Simulation summary

## Hg3Ca (space group P63/mmc), r2SCAN structure
r²SCAN with spin–orbit coupling results
ballistic conductance per unit area across the (0001) plane: 0.474 ×10¹⁵ S/m²
ballistic conductance per unit area across the (10-10) plane: 0.475 ×10¹⁵ S/m²
ballistic conductance per unit area across the (11-20) plane: 0.483 ×10¹⁵ S/m²
ballistic conductance per unit area across the (10-11) plane: 0.493 ×10¹⁵ S/m²

## the reaction PH* → H* + P* on Si-terminated NiSi2(111)
harmonic transition-state theory on RPBE//rev-vdW-DF2 results
log10(k_1/s⁻¹), forward step, T = 200 °C: 12.1
log10(k_1/s⁻¹), forward step, T = 300 °C: 12.2
log10(k_1/s⁻¹), forward step, T = 400 °C: 12.4
log10 of the reverse rate coefficient in s⁻¹ per surface site at 300 °C, for unit coverages of the reacting species: 7.3

## the Σ19 (331)[1-10] symmetric tilt grain boundary in rock-salt MgO
DFT-r2SCAN results
remark: from thin grains and few k-points, so it can be tenths of an eV off
E_HO − E_VBM(bulk): 0.03 eV
energy of the lowest empty state relative to the bulk conduction-band edge: -1.76 eV

## the gas-phase dissociative ionization e⁻ + H3PO3 → HOPHO2 + H⁺ + 2 e⁻, parent molecule: phosphonic acid
CCSD(T)//ωB97X-D3(BJ) results
remark: not checked against measurements
E_th (thermochemical, 0 K): 18.56 eV